DFT-r2SCAN gives the Hᵢ defect in alpha-quartz germania [P3₁21, trigonal] (charge +1, atom: Ge with 4 O at 1.72 to 1.90 Å, 2.4 Å from the defect) a Bader charge of Ge (ground state) of 2.50 e and a change in the Bader charge of Ge (from the perfect crystal) of -0.02 e.
r²SCAN on r²SCAN+rVV10 geometries predicts that a surface Ge atom (bonded to 3 Si, and to Si of the adsorbate; 0.4 Å below the adsorbate-free surface's top heavy atom) beside reacted SiMe2(NMe2)2 (split into C4H12NSi (on Ge and Si) and C2H6N (on Si)) on buckled-dimer Si₀.₅Ge₀.₅(100)p(2×2) surface without adsorbates (adsorbed at an areal density of 0.82/nm²) (remark: one random arrangement of the alloy; other products may be lower) has a Bader charge of Ge (ground state) of -0.40 e and a Bader charge of Ge (with the core hole, counting its charge) of -1.10 e.
DFT-r2SCAN predicts that C on Ge's site next to interstitial F in diamond-cubic Ge [Fd-3m] (at the measured lattice, charge +1) has a Bader charge of Ge (mean over 2 atoms 3.9 Å from the defect's centre) of 0.00 e, a Bader charge of Ge (mean over 2 atoms 4.6 Å from the defect's centre) of -0.01 e, a Bader charge of Ge (one atom 5.0 Å from the defect's centre) of -0.03 e and a Bader charge of Ge (one atom 5.2 Å from the defect's centre) of 0.01 e.
r²SCAN on r²SCAN+rVV10 geometries gives a Ge atom (in Cl3Ge; bonded to 3 Cl, and to O of the surface) of reacted GeCl4 (split into Cl3Ge (on Al and O) and Cl (on Al)) on clean (0001)-oriented α-Al₂O₃ surface (adsorbed at an areal density of 0.73/nm²) (remark: other products may be lower) a Bader charge of Ge (ground state) of 2.07 e.